Within HSE06, Cl on O's site next to Ge on Al's site in α-Al2O3 in R-3c (charge -1, spin 1/2, about C1 symmetry, nucleus: Al with 5 O at 1.80 to 1.99 Å and 1 Cl at 2.12 Å, 4.4 Å from the atom with the most spin) (remark: the isotropic part lacks core polarization) is found to have a smallest-magnitude principal component of A(²⁷Al) of 14.2 MHz, an aluminum-27 A-tensor principal value ranked second by magnitude of 14.4 MHz and a ²⁷Al principal hyperfine constant Aii (largest in magnitude) of 17.7 MHz. Within HSE06, a zinc–hydrogen defect pair (Zn(Al)–H(i)) in AlN (charge +1, spin 1/2, about Cs symmetry, nucleus: Al with 4 N at 1.87 to 1.90 Å, 1.9 Å from the atom with the most spin, mean of 2 alike) (remark: the isotropic part lacks core polarization) is found to have a smallest-magnitude principal component of A(²⁷Al) of -21.3 MHz, an aluminum-27 A-tensor principal value ranked second by magnitude of -23.6 MHz and a ²⁷Al principal hyperfine constant Aii (largest in magnitude) of -24.2 MHz.